r2SCAN run on Hf2CBi in #194 finished: calculated Eg = 0.0 eV